Calculated properties

dissociative electron ionisation of isolated NbF4(NCO) (products: NbF4, NCO⁺, 2 e⁻) | B2GP-PLYP-D3(BJ)//ωB97X-D3(BJ) (remark: not checked against measurements) | minimum energy thermochemically required for the reaction at 0 K: 15.72 eV
gas-phase ion-pair formation e⁻ + Cu(dmap)2 → Cu(dmap)⁻ + dmap⁺ (rearranged) + e⁻, dmap: 1-dimethylamino-2-propoxo | ωB97M-V//ωB97X-D3(BJ) (remark: not checked against measurements) | minimum energy thermochemically required for the reaction at 0 K: 8.09 eV
gas-phase dissociative electron attachment e⁻ + Hthd → (CH3)3CCCHC(O)C(CH3)3 + OH⁻, parent molecule: 2,2,6,6-tetramethyl-3,5-heptanedione (enol) | B2GP-PLYP-D3(BJ)//ωB97X-D3(BJ) (remark: not checked against measurements) | minimum energy thermochemically required for the reaction at 0 K: 3.37 eV
gas-phase dissociative ionization e⁻ + GeEtCl2 → GeEtCl⁺ + Cl + 2 e⁻ | CCSD(T)//ωB97X-D3(BJ) (remark: not checked against measurements) | minimum energy thermochemically required for the reaction at 0 K: 11.19 eV
gas-phase dissociative ionization e⁻ + Zn(iPr) → Zn + iPr⁺ + 2 e⁻ | ωB97M-V//ωB97X-D3(BJ) (remark: not checked against measurements) | minimum energy thermochemically required for the reaction at 0 K: 7.50 eV
gas-phase dissociative ionization e⁻ + InH2Et → InH2⁺ + C2H5 + 2 e⁻ | PBE0-D3(BJ)//ωB97X-D3(BJ) (remark: not checked against measurements) | minimum energy thermochemically required for the reaction at 0 K: 9.08 eV
the gas-phase dissociative electron attachment e⁻ + SnH3I → SnH3 + I⁻ | CCSD(T)//ωB97X-D3(BJ) (remark: not checked against measurements) | minimum energy thermochemically required for the reaction at 0 K: -0.21 eV
gas-phase dissociative electron attachment e⁻ + MnCpF → MnCp⁻ + F | ωB97M-V//ωB97X-D3(BJ) (remark: not checked against measurements) | minimum energy thermochemically required for the reaction at 0 K: 4.80 eV
gas-phase dissociative ionization e⁻ + c-C4F7 → c-C4F6 + F⁺ + 2 e⁻, parent molecule: heptafluorocyclobutyl radical | ωB97M-V//ωB97X-D3(BJ) (remark: not checked against measurements) | minimum energy thermochemically required for the reaction at 0 K: 19.72 eV
gas-phase ion-pair formation e⁻ + AlMe2(NH3) → AlMe2⁻ + NH3⁺ + e⁻ | PBE0-D3(BJ)//ωB97X-D3(BJ) (remark: not checked against measurements) | minimum energy thermochemically required for the reaction at 0 K: 10.10 eV
gas-phase dissociative ionization e⁻ + BH2(NEt2) → BH(NEt2)⁺ + H + 2 e⁻ | r²SCAN-D4//ωB97X-D3(BJ) (remark: not checked against measurements) | minimum energy thermochemically required for the reaction at 0 K: 10.48 eV
gas-phase ion-pair formation e⁻ + Mo(PhEt) → Mo⁻ + PhEt⁺ + e⁻, PhEt: ethylbenzene | r²SCAN-D4//ωB97X-D3(BJ) (remark: not checked against measurements) | minimum energy thermochemically required for the reaction at 0 K: 8.85 eV
gas-phase DEA reaction Nb(O)H + e⁻ → NbH + O⁻ | ωB97M-V//ωB97X-D3(BJ) (remark: not checked against measurements; unsure, as CCSD(T) disagrees) | minimum energy thermochemically required for the reaction at 0 K: 6.02 eV
gas-phase electron-impact dissociative ionization Ta(CF3)F4 + e⁻ → Ta(CF3)F3⁺ (rearranged) + F + 2e⁻ | r²SCAN-D4//ωB97X-D3(BJ) (remark: not checked against measurements) | minimum energy thermochemically required for the reaction at 0 K: 12.79 eV
the gas-phase dissociative electron attachment e⁻ + MoCl5(SH) → MoCl5 + SH⁻ | r²SCAN-D4//ωB97X-D3(BJ) (remark: not checked against measurements) | minimum energy thermochemically required for the reaction at 0 K: -1.25 eV
the gas-phase dissociative electron attachment e⁻ + CHF3 → CHF2 + F⁻ | ωB97M-V//ωB97X-D3(BJ) (remark: not checked against measurements) | minimum energy thermochemically required for the reaction at 0 K: 2.11 eV
dissociative electron capture by gaseous RuO2Br to give RuO2⁻ and atomic bromine | PBE0-D3(BJ)//ωB97X-D3(BJ) (remark: not checked against measurements) | minimum energy thermochemically required for the reaction at 0 K: 0.59 eV
reaction Fe(CO)(NO)2(g) + e⁻ → Fe(NO)2⁺(g) + CO(g) + 2e⁻ | PBE0-D3(BJ)//ωB97X-D3(BJ) (remark: not checked against measurements) | minimum energy thermochemically required for the reaction at 0 K: 9.04 eV
gas-phase dissociative electron attachment e⁻ + GeHMe → GeMe⁻ + H | CCSD(T)//ωB97X-D3(BJ) (remark: not checked against measurements) | minimum energy thermochemically required for the reaction at 0 K: 2.09 eV
gas-phase ion-pair formation e⁻ + WF5(NHMe) → WF4(NHMe)⁺ + F⁻ + e⁻ | r²SCAN-D4//ωB97X-D3(BJ) (remark: not checked against measurements) | minimum energy thermochemically required for the reaction at 0 K: 9.39 eV
the gas-phase dissociative ionization e⁻ + NbO2Cl → NbO2⁺ + Cl + 2 e⁻ | CCSD(T)//ωB97X-D3(BJ) (remark: not checked against measurements; some of this molecule's thresholds have a large triples correction) | minimum energy thermochemically required for the reaction at 0 K: 12.46 eV
gas-phase ion-pair formation e⁻ + AgCl(PMe3) → Ag(PMe3)⁺ + Cl⁻ + e⁻ | ωB97M-V//ωB97X-D3(BJ) (remark: not checked against measurements) | minimum energy thermochemically required for the reaction at 0 K: 6.03 eV
gas-phase dissociative electron attachment e⁻ + Al(SiMe3)Cl2 → Al(SiMe3)Cl⁻ + Cl | PBE0-D3(BJ)//ωB97X-D3(BJ) (remark: not checked against measurements) | minimum energy thermochemically required for the reaction at 0 K: 3.48 eV
the gas-phase dissociative ionization e⁻ + CH3CHF → CH3CF + H⁺ + 2 e⁻, parent molecule: 1-fluoroethyl radical | ωB97M-V//ωB97X-D3(BJ) (remark: not checked against measurements) | minimum energy thermochemically required for the reaction at 0 K: 17.11 eV
gas-phase dissociative electron attachment e⁻ + Si(vinyl)F → SiF⁻ + C2H3 | B2GP-PLYP-D3(BJ)//ωB97X-D3(BJ) (remark: not checked against measurements) | minimum energy thermochemically required for the reaction at 0 K: 2.87 eV
the gas-phase dissociative electron attachment e⁻ + SiMe2Cl → SiMeCl⁻ + CH3 | ωB97M-V//ωB97X-D3(BJ) (remark: not checked against measurements) | minimum energy thermochemically required for the reaction at 0 K: 1.56 eV
gas-phase electron-impact dissociative ionization TaO2Br + e⁻ → Br⁺ + TaO2 + 2e⁻ | CCSD(T)//ωB97X-D3(BJ) (remark: not checked against measurements) | minimum energy thermochemically required for the reaction at 0 K: 15.58 eV
gas-phase dissociative electron attachment e⁻ + RuCp(dmpd) → Ru(dmpd)⁻ + Cp, dmpd: 2,4-dimethylpentadienyl | ωB97M-V//ωB97X-D3(BJ) (remark: not checked against measurements) | minimum energy thermochemically required for the reaction at 0 K: 4.87 eV
gas-phase DEA reaction TaH2Cl + e⁻ → TaH2 + Cl⁻ | PBE0-D3(BJ)//ωB97X-D3(BJ) (remark: not checked against measurements; a ground state's spin is unsure) | minimum energy thermochemically required for the reaction at 0 K: 1.67 eV
gas-phase dissociative ionization e⁻ + TeMe(vinyl) → Te(vinyl) + CH3⁺ + 2 e⁻ | ωB97M-V//ωB97X-D3(BJ) (remark: not checked against measurements) | minimum energy thermochemically required for the reaction at 0 K: 11.93 eV
the gas-phase dissociative ionization e⁻ + MoCl3I → MoCl3 + I⁺ + 2 e⁻ | PBE0-D3(BJ)//ωB97X-D3(BJ) (remark: not checked against measurements; includes a large, rough spin-orbit shift) | minimum energy thermochemically required for the reaction at 0 K: 12.56 eV
the gas-phase ion-pair formation e⁻ + RhCp(NCMe) → Rh(NCMe)⁺ (rearranged) + Cp⁻ + e⁻, NCMe: acetonitrile | ωB97M-V//ωB97X-D3(BJ) (remark: not checked against measurements) | minimum energy thermochemically required for the reaction at 0 K: 7.29 eV